crystal	theory	remark	result
amorphous Co75B20Ti5	DFT (r2SCAN)	a learned potential made the glass	dens. 8.116 g/cc; mean coordination number 12.2; avg. bond length 2.417 angstrom; formation energy -0.0111 eV/atom
amorphous Ta2O5-HfO2-Al2O3 (42.5 mol% HfO2 and 14.2 mol% Al2O3, balance Ta2O5)	r2SCAN+rVV10	a learned potential made the glass	dens. 7.583 g/cc; Young's modulus 113 GPa; average cation coordination 5.69; avg. bond length 1.986 angstrom; formation energy -3.22 eV/atom